Computed values

With DFT-r2SCAN, we obtain for an In atom (bonded to 5 O; 3.42 Å from the defect) at an O vacancy holding one H (charge -1; as H on metal; the missing O was bonded to 2 Ga and 1 Zn; nearest metals Ga at 1.4 Å, Zn at 1.9 Å, Ga at 2.3 Å, Ga at 3.0 Å and Zn at 3.4 Å) in amorphous form of InGaZnO<sub>4</sub> (remark: not checked against measurements; a learned potential made the glass; it may ionize in a larger cell; metals trap two of the electrons, and in HSE06 such forms are almost never as stable as charge +1; without the cell's charged background, about 0.2 eV higher per unit of positive charge; with the core hole its sign may differ) an initial-state In 1s binding-energy shift (relative to its element's mean in the defect-free film) of -0.38 eV and an initial-state In 1s binding-energy shift (relative to the same atom without the defect) of -0.15 eV.

Calculations on the band of the bend of CH bonded to two C and two Mo (mixed with the bend of CH bonded to two C and Mo; C-C stretch of CH bonded to two C and Mo; the 4th highest in wavenumber of 7 such; 2 modes per cell) at the reacting site after the step RuCp2 → Ru(C5H5)* + C5H5* on uncovered (110) face of molybdenum (cell covering 1.1 square nanometres) with DFT-PBEsol (remark: such values missed their lab check in r2SCAN+rVV10; the product may have lower forms) yield a harmonic wavenumber (intensity-weighted mean) of 1005 cm-1.

With DFT-r2SCAN, we obtain for an In atom (neighbours O at 2.13, 2.16, 2.19, 2.21 and 2.28 Å; H at 1.97 Å; nearest metal In at 3.23 Å; 1.97 Å from the defect) at an O vacancy holding one H (charge +1; as H on metal; the missing O was bonded to 4 In; nearest metals In at 2.2 Å, In at 2.3 Å, In at 2.3 Å, In at 2.4 Å and In at 3.6 Å) in amorphous oxide of In and Ga in the atomic ratio 3:1 (remark: not checked against measurements; a learned potential made the glass; without the cell's charged background, about 0.2 eV higher per unit of positive charge; with the core hole its sign may differ) an initial-state In 1s binding-energy shift (relative to its element's mean in the defect-free film) of 0.40 eV and an initial-state In 1s binding-energy shift (relative to the same atom without the defect) of 0.31 eV.

With DFT-r2SCAN, we obtain for hydrogen interstitial at a perfect basal screw dislocation with b = 1/3⟨11-20⟩ in hexagonal GaN in P6<sub>3</sub>mc, #186 (Burgers vector 1/3⟨11-20⟩, line along ⟨11-20⟩, core structure: shuffle set, in the middle of a six-membered ring, one defect per 12.7 Å of line) a distance from H to its nearest atom (at the core, charge +1) of 1.02 Å, a Löwdin charge of H (at the core, charge +1) of 0.27 e, a distance of its best site from the core's centre (charge +1) of 1.5 Å and an excess Voronoi volume of its best site in the clean core (charge +1) of 1.4 %.

Calculations on an O atom (bonded to 4 Zn; 2.72 Å from the defect) at interstitial H (charge -1; as H on metal; nearest metals Zn at 1.7 Å, Zn at 1.8 Å, Zn at 2.7 Å, Zn at 3.0 Å and Zn at 3.3 Å) in amorphous oxide of Ga and Zn in the atomic ratio 1:2 with LAK on r²SCAN geometries (remark: such values missed their lab check; a learned potential made the glass; usually not the lowest form at this charge; includes a lasting rearrangement of the glass) yield a quadrupole coupling C_Q of ¹⁷O of 2.42 MHz.

With r²SCAN+rVV10, we obtain for a C atom (bonded to 3 H and C) of intact adsorbed MeCHO on hydroxylated anatase TiO2(001), with 4.7 terminal OH per nm² (coverage 0.78 per nm²) (remark: the real surface's full reconstruction is left out; at best metastable, as a reacted form is lower) a bond length C-H of 1.09 Å, a bond length C-C of 1.48 Å and a height above the adsorbate-free surface's top heavy atom of 2.2 Å.

Calculations on Mo substituting for Ru at the coincidence interface of RuAl(110) with Ta-terminated WC-type TaN(0001) (substituting for Ru 3.4 Å from the interface plane, one solute atom per 1.51 nm², matched at 6:10 surface cells, rotated by 24.7°, TaN strained by 1.6% and -0.5%) with DFT-r2SCAN (remark: not checked against measurements; an idealized interface, with no sites tried inside the TaN) yield a segregation energy from a substitutional site in bulk RuAl (negative if bound) of 0.06 eV.

Calculations on F on O's site next to Zr on Hf's site in monoclinic HfO2 in P21/c (charge 0, spin 1/2, on the O site with 3 Hf at a mean 2.08 Å, about C1 symmetry, nucleus: Hf with 7 O at 2.05 to 2.25 Å, 3.36 Å from the atom with the most spin) with DFT-HSE06 yield a net spin on the atom (in its Voronoi cell) of 0.021 electrons, a net s spin on the atom (in its PAW sphere) of 0.001 electrons and a net d spin on the atom (in its PAW sphere) of 0.020 electrons.